DFT results

| compound | space group | case | method | remark | result |
|---|---|---|---|---|---|
| Si | - | pair made of Pt at a substitutional site and S at a substitutional site (PtSi–SSi), charge 0, spin 1, about C3v symmetry, nucleus: Si with 4 Si at 2.35 to 2.36 Å, 6.05 Å from the atom with the most spin, mean of 3 alike | HSE06 hybrid DFT | the ground state is unsure; sensitive to the k-mesh; rough, as it's sensitive to the k-mesh; the isotropic part lacks core polarization | ²⁹Si isotropic hyperfine coupling constant -5.15 MHz; axial spin-dipolar term b of the ²⁹Si A-tensor (A∥ = a_iso + 2b) -0.88 MHz |
| H atom in an interstitial position near the boundary between nitrided SiO2 and 4H-SiC polar faces | - | 4.7 Å into the 4H-SiC from interface 2, the C face, (000-1), of 4H-SiC against nitrided SiO2, bonded to 1 C at charge +1, bonded to 4 Si at charge -1 | r2SCAN meta-GGA | one site in one model; its depth differs with its charge; the same calculation in HSE06 missed its lab check | E(+1/-1) − EV in terms of the 4H-SiC valence band edge 1.40 eV |
| Ga on Si's site near the interface of Si3N4 on the polar faces of GaN | - | 5.6 Å into the amorphous Si3N4 from interface 1, the Ga face, (0001), of GaN against Si3N4, at a site bonded to 4 N | TASK | one site in one model; a metastable level in HSE06; the glass itself may hold the carrier; includes a wider rearrangement of the stack; involves a charge at which the stack's own anions bond to each other; its depth differs with its charge; the same calculation in HSE06 missed its lab check | (+1/0) charge transition level above the VBM of GaN 0.83 eV |
| a-In–Ga–Zn–O with cation ratio In:Ga:Zn = 5:1:6 | - | Zn atom (bonded to 4 O; 3.48 Å from the defect) at an O vacancy holding one H (charge -1; as H on metal; the missing O was bonded to 2 In and 2 Zn; nearest metals Zn at 2.0 Å, In at 2.0 Å, Zn at 2.2 Å, In at 2.4 Å and Zn at 3.1 Å) | HSE06 on r2SCAN geometries | such values missed their lab check; a learned potential made the glass; it may ionize in a larger cell; metals trap two of the electrons, and in HSE06 such forms are almost never as stable as charge +1; the sign means little, as η is near 1 | nuclear quadrupole coupling constant C_Q of ⁶⁷Zn -18.6 MHz |
| reaction Mo(PhEt)2* → Mo(cyclo[C(CHCH3)CHCHCHCHCH])(PhEt)* + H* on Mo(110) precovered with 9.1 CO per nm² | - | 1.75 nm² cell, PhEt: ethylbenzene | RPBE//rev-vdW-DF2 | includes a transfer of charge that depends on the cell, and is probably overstated | reaction barrier measured from the adsorbed reactant 3.44 eV |
| θ-Al2O3 | C2/m | pair made of a Hf atom occupying an Al lattice site and a Mg atom occupying an Al lattice site (HfAl–MgAl), most stable configuration of each charge state | HSEsol | not checked against measurements | (0/+) defect level above the top of the valence band 0.09 eV; shift per unit pressure of the (+1/0) defect level measured from the valence band edge, ET − EV -7 meV/GPa; pressure coefficient of EC − ε(+1/0) 52 meV/GPa |
| bare ruthenium (0001) substrate | - | band of the symmetric C-H stretch of CH3 bonded to Pt (3 modes per cell) at the reacting site after the step Pt(MeCp)Me3 → C9H15Pt* + H* (Pt(MeCp)Me3 dissociates at a C-H bond of the ring's methyl), 1.0 nm² surface cell | DFT (PBEsol) | the product may have lower forms | bond length averaged over the stretching bonds 1.102 Å |
| I-covered Rh(111) at a coverage of 4.0 I atoms/nm², starting from the clean surface | - | reaction HI(g) → I(surface) + 1/2 H2(g), 0.75 nm² supercell | r2SCAN+rVV10 | this method missed its lab check; r2SCAN+rVV10's magnetism here may be an artefact | ΔEr averaged over coverage from 0 to this value -2.43 eV |
| the reaction HI* → H* + I* on Si-terminated tetragonal WSi2(112) precovered with 14.5 O per nm² | - | 1.24 nm² cell | harmonic transition-state theory on RPBE//rev-vdW-DF2 | the layer has a lower arrangement that the search missed; the barrier may be too high, as the path starts above the reactants' lowest state; the surface itself rearranges; the layer rearranges into a higher form than its reference, and a lower one may exist; may include a further rebuilding of the surface | log10 of the reactive sticking coefficient at 300 °C, neglecting site blocking by the layer -22.7 |
| cubic intermetallic IrAl | Pm-3m | vacancy-assisted Ti migration, substitutional on the Al site, paired with V_Al | r2SCAN meta-GGA | - | Bader charge on Ti in the most stable configuration 1.62 e; μ(Ti) in the lowest-energy state 0 μ_B; relaxation volume in the lowest-energy state -4.0 Å^3; d_min(Ti-Ir) in the lowest-energy configuration 2.58 Å; d_min(Ti-Al) in the lowest-energy configuration 2.99 Å |
| Co(iPr-amd)2 adsorbed on Si-terminated CoSi2(111) precovered with 4.0 I per nm² | - | 1.49 nm² cell, iPr-amd: N,N'-diisopropylacetamidinate | RPBE//rev-vdW-DF2 | the same calculation in rev-vdW-DF2 missed its lab check on clean surfaces; may be bound too weakly, as this method favours another spin | energy of adsorption (negative = exothermic) 0.89 eV |
| Bi diffusion along the coincidence interface of Cu(111) with Ru(0001) | - | 13:12 surface unit cells, twist angle 16.1°, in-plane strain in Ru of -2.7% and -2.7% | r2SCAN meta-GGA | this method missed its lab check; an idealized interface | segregation energy, E_seg, with respect to the most stable bulk site in Cu (negative for attraction) -0.49 eV |